DFT results

With PBE force theorem, mean field, we obtain for hexagonal YCo$_{5}$ [#191] (transition: Curie) a mean-field Curie temperature by the force theorem of 1288 K.

With PBE force theorem, mean field, we obtain for Sr2FeO4 [I4/mmm] (transition: Curie) a mean-field Curie temperature by the force theorem of 834 K.

Calculations on L12 MnPd$_{3}$ [#221] (transition: Curie) with PBE force theorem, mean field yield a mean-field Curie temperature by the force theorem of 273 K.

With PBE force theorem, mean field, we obtain for La2Co17 [R-3m] (transition: Curie) a mean-field Curie temperature by the force theorem of 1505 K.